Calculated properties

## MgRu₂ZnGa₂ in P-3m1
BEEF-vdW results
mean atomic volume: 15 A^3/atom

## BaCaAg₂Te₂F₂ in P4mm
PBEsol results
mean atomic volume: 22 A^3/atom

## Ca₂La₂Ag₂SeS₅ in Cm
PBEsol results
mean atomic volume: 24 A^3/atom

## BaSrF₂ in C2/m
r²SCAN results
mean atomic volume: 28 A^3/atom

## B₂PAs in I-42d, +1.6% biaxial strain in the (100) plane
PBEsol results
mean atomic volume: 13 A^3/atom

## InAl₄PAs₄ in R3m, +1.5% uniaxial strain along [0001]
PBEsol results
mean atomic volume: 24 A^3/atom

## Y2ZrScP2 in Immm
MACE-MPA-0 (machine-learned potential) results
mean atomic volume: 21 A^3/atom

## WZnAl₂ in I-4m2, at 10 GPa
rMS-RPBEl results
mean atomic volume: 14 A^3/atom